Calculated properties

1. (110) chalcopyrite cadmium germanium diarsenide surface, 6.3 Å film: revTPSS (remark: doubtful: it includes the strain energy of another functional's geometry) E$_{surf}$ 0.5 J/m2
2. (0001) β-tritin tetranitride surface, 8.7 Å film: PBE+D3 (remark: doubtful: it includes the strain energy of another functional's geometry) E$_{surf}$ 1.7 J/m2
3. (11$\bar{2}$0) rhombohedral ordered PbTe$_{0.5}$S$_{0.5}$ surface (space group R$\bar{3}$m), 10.9 Å film: GGA-PBEsol E$_{surf}$ 0.5 J/m2
4. (110) CsCl-type ruthenium monosilicide surface, 8.2 Å film: LDA E$_{surf}$ 2.0 J/m2
5. (11$\bar{2}$0) hexagonal NbMoN$_{2}$ surface (space group P$\bar{6}$m2), 7.4 Å film: AM05 (remark: doubtful: it includes the strain energy of another functional's geometry) E$_{surf}$ 2.1 J/m2
6. (11$\bar{2}$0) rhombohedral ordered In$_{0.4}$Ga$_{0.6}$As surface (space group R3m), 6.2 Å film: PET-MAD-S 1.6 (machine-learned potential) E$_{surf}$ 0.6 J/m2
7. (11$\bar{2}$0) trigonal ordered Mg$_{0.5}$Zn$_{0.5}$O surface (space group P3m1), 6.5 Å film: rigid-ion Morse (force field) E$_{surf}$ 1.3 J/m2
8. (100) B19 WIr surface (space group Pmma), 8.9 Å film: PET-OMAD-S (machine-learned potential) E$_{surf}$ 2.8 J/m2
9. (11$\bar{2}$0) rhombohedral PtPd$_{2}$Bi$_{3}$ surface (space group R$\bar{3}$c), 11.2 Å film: GGA-PBE (remark: doubtful: it includes the strain energy of another functional's geometry) E$_{surf}$ 0.7 J/m2
10. (11$\bar{2}$0) rhombohedral ordered TiPtGe$_{0.5}$Si$_{0.5}$ surface (space group R3m), 4.2 Å film: GGA-PBE (remark: doubtful: it includes the strain energy of another functional's geometry) E$_{surf}$ 1.9 J/m2
11. (100) matlockite PbFCl surface, 10.0 Å film: SevenNet-0 (machine-learned potential) E$_{surf}$ 0.3 J/m2
12. (11$\bar{2}$0) rhombohedral ordered In$_{0.5}$Ga$_{0.5}$P$_{0.5}$Sb$_{0.5}$ surface (space group R3m), 8.6 Å film: GGA-PBE E$_{surf}$ 0.2 J/m2
13. (11$\bar{2}$0) trigonal YScInN$_{3}$ surface (space group P3m1), 8.4 Å film: GGA-PBE E$_{surf}$ 2.0 J/m2
14. wolframite-type MgWO4 (space group P2/c), (010) surface, 11.5 Å film: MACE-MPA-0 (machine-learned potential) E$_{surf}$ 0.6 J/m2
15. (11$\bar{2}$0) trigonal lanthanum yttriate surface (space group P3m1), 7.6 Å film: r²SCAN (remark: doubtful: it includes the strain energy of another functional's geometry) E$_{surf}$ 1.2 J/m2
16. (10$\bar{1}$0) L11 NiCu surface, 6.4 Å film: MEAM (force field) E$_{surf}$ 1.6 J/m2